Calculated properties

Crystal & Symmetry & System & Functional & Mean atomic volume [Å3/atom] \\
\hline
C8H6N2O2Se4 & P-1 & - & rVV10 & 13.0 \\
MnI3 & P63/mcm & - & vdW-DF-C09 & 32.0 \\
Mg2CrTaN4 & P2/m & - & PBEsol & 9.8 \\
intermetallic DyAgCu4 & F-43m & (111) plane strained biaxially by +1% & PBEsol & 14.6 \\